{"formula": "Zr₄Ni₃PdBi₄", "sg": "Fmm2, no. 42", "xc": "vdW-DF2", "density of states within about 0.4 eV of the Fermi energy [states/eV per atom]": 0.726}